PBEsol on r2SCAN+rVV10 geometries run on freestanding HfO2 membrane with (101) faces and 6 cation layers, derived from the polar oIII polymorph (Pca2_1), polar direction c, 36 Å² surface cell with 1 H⁺ attached to the negative face and 1 OH⁻ to the positive face (remark: not checked against measurements; sensitive to the arrangement of H) finished: vacuum level offset ΔE_vac (positive polar face minus negative polar face) = 0.10 eV
LDA on r2SCAN+rVV10 geometries run on freestanding ZrO2 membrane with (001) faces and 6 cation layers, derived from the polar oIII polymorph (Pca2_1), polar axis ∥ c, H2O coverage of 1 per 27 Å² cell on each face, face signs from as-cut P (remark: not checked against measurements; the film left that phase as it relaxed, and what it became depends on the search; sensitive to the arrangement of H) finished: vacuum level offset ΔE_vac (positive polar face minus negative polar face) = -0.12 eV
LDA on r2SCAN+rVV10 geometries run on a free-standing (011) film of 8 cation layers cut from polar orthorhombic (Pca21) Hf0.5Zr0.5O2, polar axis c, Hf and Zr in alternate planes, with 1 × (NH2⁻ added on the positive face and H⁺ added on the negative face) per 37 Å² cell (remark: not checked against measurements; sensitive to the arrangement of H) finished: vacuum level offset ΔE_vac (positive polar face minus negative polar face) = 0.73 eV